Simulation summary

We ran r2SCAN+rVV10 on MeCHO adsorbed on amorphous Si3N4 with 4.3 NH2 and 4.3 NH per nm² (coverage 0.86 × 10¹⁴ cm⁻², molecular state) (remark: one small patch, and a learned potential made the glass; the surface is metastable, as it has a lower form; at best metastable, as a reacted form is lower in r2SCAN+rVV10) and found that its adsorbate net charge from Bader analysis is -0.47 e and its adsorbate-induced shift of the vacuum level is 0.11 eV. When NH3/4H-SiC(11-20) (bare) (coverage 0.93 × 10¹⁴ cm⁻², molecular state) is calculated with r2SCAN+rVV10, the adsorbate net charge from Bader analysis is -0.05 e and the adsorbate-induced shift of the vacuum level is -0.83 eV. When CH adsorbed on Ru(0001) precovered with 5.9 I per nm² (1.02 nm² cell) is calculated with rev-vdW-DF2, the q_ads (Bader) is -0.48 e, the adsorption-induced work function change is 0.08 eV and the ω_max of the adsorbate (harmonic) is 2961 cm-1. We ran r2SCAN+rVV10 on hydroxylated bixbyite Y2O3(111) (3.1 bridging OH per nm²) with adsorbed NO (coverage 0.52 × 10¹⁴ cm⁻², molecular state) and found that its adsorbate net charge from Bader analysis is -0.55 e, its adsorbate-induced shift of the vacuum level is 0.34 eV and its absolute value of the Hirshfeld magnetic moment on the adsorbate is 0.85 μ_B. We ran r2SCAN+rVV10 on Ti(OiPr)4 adsorbed on bare monoclinic ZrO2(-111) (coverage 0.56 × 10¹⁴ cm⁻², molecular state) (remark: at best metastable, as a reacted form is lower in r2SCAN+rVV10) and found that its adsorbate net charge from Bader analysis is -0.04 e and its adsorbate-induced shift of the vacuum level is -1.19 eV. We ran r2SCAN+rVV10 on Hf(MeCp)2Me(OMe) adsorbed on TiN(111), with a full layer of O in the places of the next N, and H on one O in three (coverage 0.62 per nm², intact) (remark: an idealized termination) and found that its adsorbate net charge from Bader analysis is 0.05 e and its work function change upon adsorption is -0.07 eV. We ran rev-vdW-DF2 on SiClOCH(CH2N(CH3)2)(CH3)/δ-Ni2Si(100) (Ni-terminated, cell axes b < a < c) and found that its q_ads (Bader) is 0.27 e, its ΔΦ_ads at an area of 1.05 nm² per adsorbate is -0.62 eV and its ω_max of the adsorbate (harmonic) is 3054 cm-1. We ran r2SCAN+rVV10 on GaMe3 adsorbed on bare α-Al2O3(0001) (coverage 0.73 × 10¹⁴ cm⁻², molecular state) (remark: at best metastable, as a reacted form is lower in r2SCAN+rVV10) and found that its adsorbate net charge from Bader analysis is -0.08 e and its adsorbate-induced shift of the vacuum level is -0.41 eV. We ran r2SCAN+rVV10 on NEt3 adsorbed on bare monoclinic WO3(001) (coverage 0.92 × 10¹⁴ cm⁻², molecular state) and found that its adsorbate net charge from Bader analysis is 0.14 e and its adsorbate-induced shift of the vacuum level is -0.76 eV. We ran rev-vdW-DF2 on PH2* on Si-terminated Mo3Si(110) and found that its q_ads (Bader) is -0.37 e, its ΔΦ_ads at an area of 1.35 nm² per adsorbate is -0.07 eV and its ω_max of the adsorbate (harmonic) is 2221 cm-1. We ran r2SCAN+rVV10 on the TaCl5/Cu2O(111) adsorption system with a bare substrate (coverage 0.81 × 10¹⁴ cm⁻², molecular state) (remark: distant slab atoms move, so it may depend on the cell's size; the surface is metastable, as it has a lower form) and found that its adsorbate net charge from Bader analysis is -0.20 e and its adsorbate-induced shift of the vacuum level is 0.19 eV. When HCOO on CH2CHCH2-precovered Rh(111) (3.0 CH2CHCH2/nm²) (surface cell area 1.01 nm²) is calculated with rev-vdW-DF2, the q_ads (Bader) is -0.59 e, the adsorption-induced work function change is -0.01 eV and the ω_max of the adsorbate (harmonic) is 2905 cm-1. We ran rev-vdW-DF2 on SiN(CH3)2/C54-TiSi2(111) (Si-terminated) and found that its q_ads (Bader) is -0.14 e, its ΔΦ_ads at an area of 1.36 nm² per adsorbate is -0.48 eV and its ω_max of the adsorbate (harmonic) is 3002 cm-1. When CH3C(N)NH on the mixed aluminum/cobalt-terminated CoAl (110) surface is calculated with rev-vdW-DF2, the q_ads (Bader) is -1.45 e, the ΔΦ_ads at an area of 0.91 nm² per adsorbate is -0.89 eV and the ω_max of the adsorbate (harmonic) is 3352 cm-1. When ZrCl4 on clean Ir(111) (coverage 0.98 × 10¹⁴ cm⁻², molecular state) is calculated with r2SCAN+rVV10, the adsorbate net charge from Bader analysis is -0.05 e and the work function change upon adsorption is -0.02 eV. We ran r2SCAN+rVV10 on Al(NMe2)3 adsorbed on bare W(110) (coverage 0.88 × 10¹⁴ cm⁻², molecular state) and found that its adsorbate net charge from Bader analysis is -0.02 e and its work function change upon adsorption is -1.70 eV. When CH3CH2CHC on the mixed nickel/silicon-terminated NiSi (111) surface is calculated with rev-vdW-DF2, the q_ads (Bader) is -2.00 e, the ΔΦ_ads at an area of 1.16 nm² per adsorbate is -0.30 eV and the ω_max of the adsorbate (harmonic) is 3014 cm-1. When SiMe3(NHSiMe3) adsorbed on bare α-MoO3(010) (coverage 0.77 per nm², intact) is calculated with r2SCAN+rVV10 (remark: the gap nearly closes, so it's sensitive to the cell and method), the adsorbate net charge from Bader analysis is 0.18 e and the adsorbate-induced shift of the vacuum level is -0.48 eV. When acetylacetone (enol) adsorbed on a free sheet of graphene (coverage 0.77 per nm², intact) is calculated with r2SCAN+rVV10, the adsorbate net charge from Bader analysis is -0.01 e and the work function change upon adsorption is -0.12 eV. When Hf(HN(CH3)2)(NH2)Cp adsorbed on Hf/N-terminated HfN(100) is calculated with rev-vdW-DF2 (remark: the program warned about an electronic state), the q_ads (Bader) is -0.04 e, the ΔΦ_ads at an area of 1.54 nm² per adsorbate is -0.29 eV and the ω_max of the adsorbate (harmonic) is 3407 cm-1. We ran r2SCAN+rVV10 on MeCHO adsorbed on bare Cu(111) (coverage 1.14 per nm², intact) and found that its adsorbate net charge from Bader analysis is 0.00 e and its work function change upon adsorption is -1.37 eV. We ran r2SCAN+rVV10 on HBr on the 2×1 reconstructed Si(100) surface terminated by one Cl per dimer atom (coverage 0.85 × 10¹⁴ cm⁻², molecular state) and found that its adsorbate net charge from Bader analysis is 0.00 e and its adsorbate-induced shift of the vacuum level is 0.21 eV. When SiI adsorbed on Si-terminated MnP-type RhSi(011) (axes b < a < c) is calculated with rev-vdW-DF2 (remark: some starts fell apart, so it may be short-lived), the q_ads (Bader) is 0.29 e, the ΔΦ_ads at an area of 1.58 nm² per adsorbate is 0.05 eV and the ω_max of the adsorbate (harmonic) is 409 cm-1. We ran r2SCAN+rVV10 on O3 adsorbed at a hydroxylated wurtzite ZnO(0001) surface bearing 5.6 OH in bridging sites per nm² (coverage 0.92 × 10¹⁴ cm⁻², molecular state) (remark: the gap nearly closes, so it's sensitive to the cell and method; the slab has an unscreened polarization field; a bond of the surface opens) and found that its adsorbate net charge from Bader analysis is -0.83 e, its adsorbate-induced shift of the vacuum level is 0.86 eV and its absolute value of the Hirshfeld magnetic moment on the adsorbate is 0.90 μ_B. When CH2CCHC(CH2)O adsorbed on Mo(111) is calculated with rev-vdW-DF2, the q_ads (Bader) is -1.75 e, the ΔΦ_ads at an area of 1.2 nm² per adsorbate is -0.25 eV and the ω_max of the adsorbate (harmonic) is 3080 cm-1. We ran rev-vdW-DF2 on SiH3 adsorbed on the Cl-precovered (8.5 nm⁻²), Co/Si-terminated CoSi(100) surface (surface cell area 1.17 nm²) (remark: the surface itself rearranges) and found that its q_ads (Bader) is 0.24 e, its adsorption-induced work function change is -0.05 eV and its ω_max of the adsorbate (harmonic) is 2230 cm-1. When Zr(CH3)2 adsorbed on Si-terminated ZrSi2(021) (axes c < a < b) is calculated with rev-vdW-DF2, the q_ads (Bader) is 0.57 e, the ΔΦ_ads at an area of 0.92 nm² per adsorbate is -0.44 eV and the ω_max of the adsorbate (harmonic) is 3016 cm-1. We ran rev-vdW-DF2 on Rh(CH3CH(CH2)CH3)Cl2 adsorbed on the Al/Rh-terminated RhAl(110) surface and found that its q_ads (Bader) is -1.23 e, its ΔΦ_ads at an area of 1.01 nm² per adsorbate is -0.21 eV and its ω_max of the adsorbate (harmonic) is 3035 cm-1. We ran rev-vdW-DF2 on CN adsorbed on Al-terminated RuAl(100) and found that its q_ads (Bader) is -0.94 e, its ΔΦ_ads at an area of 1.07 nm² per adsorbate is 1.36 eV and its ω_max of the adsorbate (harmonic) is 2152 cm-1. When CO2/bixbyite-In2O3(111) (clean surface) (coverage 0.56 × 10¹⁴ cm⁻², molecular state) is calculated with r2SCAN+rVV10, the adsorbate net charge from Bader analysis is -0.23 e and the adsorbate-induced shift of the vacuum level is 0.71 eV. When Al(CH3)2BrCl* on γ-TiAl(110) with Al termination is calculated with rev-vdW-DF2, the q_ads (Bader) is -0.92 e, the ΔΦ_ads at an area of 1.37 nm² per adsorbate is 0.32 eV and the ω_max of the adsorbate (harmonic) is 3014 cm-1. When CH4 on clean Ta(110) (coverage 0.81 × 10¹⁴ cm⁻², molecular state) is calculated with r2SCAN+rVV10, the adsorbate net charge from Bader analysis is -0.03 e and the work function change upon adsorption is -0.11 eV.